Compound	Space group	Functional	Compression modulus [GPa]
Ir6Zn3Al2Ga	Cmmm	DFT-PBEsol	243
Ni10InSn5	Immm	PET-OMat-S (machine-learned potential)	134
KLiCu2Br4	I222	DFT-PBEsol	12
Cs2MgFeH6	P-3m1	DFT-r2SCAN	23